4H-silicon carbide, Ni_Si, 4H polytype, charge 0, spin 1, on the hexagonal site of Si, about Cs symmetry, nucleus: C with 4 Si at 1.88 to 1.89 Å, 4.75 Å from the atom with the most spin by DD-PBE0 on HSE06 geometries -> A_iso(¹³C) 5.47 MHz, b(¹³C) (where A∥ = a + 2b) 1.23 MHz, spin-up minus spin-down electron count in the atom's Voronoi cell 0.022 electrons